crystal & space group & system & functional & mean radial shift ⟨Δr⟩ of the defect's first neighbours (negative if inward) [Å] & maximum host-atom displacement Δr_max [Å] \\
\hline
BaCaCuAl & R3m, no. 160 & neutral Ca antisite on the Ba site (Ca_Ba), 28-atom cell & r2SCAN & 0.000 & 0.108 \\